Simulation summary

formula  system  theory  remark  result
the reaction Ti(N(CH3)2)2Cl2* + AlCl3* → Ti(N(CH3)2)2Cl* + AlCl4* on Al-terminated Al3Ti(110)  -  rev-vdW-DF2  further bonds break past the saddle  d(Ti–Cl) at the transition state for the bond being cleaved 3.02 angstrom; dTS(Cl-Al), forming bond 2.70 angstrom; magnitude of the TS imaginary frequency with the slab atoms held fixed 86 1/cm; transition-state net Bader charge of the adsorbate -2.59 e; zero-point energy contribution to the forward activation barrier -0.05 eV
reaction TiCl4* + Si* → TiCl3* + SiCl* on Si-terminated C54-TiSi2(111) precovered with 8.8 Si per nm²  1.36 nm² surface supercell  rev-vdW-DF2  the barrier may be too low, as DFT didn't follow the whole path; DFT didn't follow the whole path  d(Ti–Cl) at the transition state for the bond being cleaved 3.00 angstrom; dTS(Cl-Si), forming bond 2.19 angstrom; magnitude of the TS imaginary frequency with the slab atoms held fixed 29 1/cm; transition-state net Bader charge of the adsorbate -0.20 e; zero-point energy contribution to the forward activation barrier 0.00 eV
TiCl2(ads) → TiCl(ads) + Cl(ads) on Al-terminated γ-TiAl(110)  -  rev-vdW-DF2  -  d(Ti–Cl) at the transition state for the bond being cleaved 3.34 angstrom; magnitude of the TS imaginary frequency with the slab atoms held fixed 60 1/cm; transition-state net Bader charge of the adsorbate -0.85 e; zero-point energy contribution to the forward activation barrier -0.01 eV
reaction Ti(N(CH3)2)2(NH)Cl2* → Ti(N(CH3)2)2(NH)Cl* + Cl* on N/Ti-terminated TiN(100)  -  rev-vdW-DF2  -  d(Ti–Cl) at the transition state for the bond being cleaved 3.89 angstrom; magnitude of the TS imaginary frequency with the slab atoms held fixed 56 1/cm; transition-state net Bader charge of the adsorbate -1.43 e; zero-point energy contribution to the forward activation barrier -0.02 eV